Calculated properties

HSE06 (partly with r²SCAN force constants) + T-matrix and Boltzmann transport run on zinc-blende ZnSe (F-43m, no. 216), As dopant on a Zn site, q = +1, defect density 1×10²⁰ cm⁻³, without phonon-carrier scattering (remark: the same calculation in r2SCAN missed its lab check on dopants that give free carriers; the defect's scattering is probably a little low; from a small supercell, whose images affect the defect strongly) finished: average inverse relaxation time for phonon-defect scattering at 0.5 THz (force-constant change ΔK only) = 0.62 ns⁻¹, average inverse relaxation time for phonon-defect scattering at 1 THz (force-constant change ΔK only) = 26 ns⁻¹, average inverse relaxation time for phonon-defect scattering at 1.5 THz (force-constant change ΔK only) = 130 ns⁻¹, average inverse relaxation time for phonon-defect scattering at 2 THz (force-constant change ΔK only) = 52 ns⁻¹, average inverse relaxation time for phonon-defect scattering at 3 THz (force-constant change ΔK only) = 26 ns⁻¹